Simulation summary

HSE predicts that InAuMg2 (space group Fm-3m, No. 225) has a density of states within about 0.2 eV of the Fermi energy of 0.283 states/eV per atom.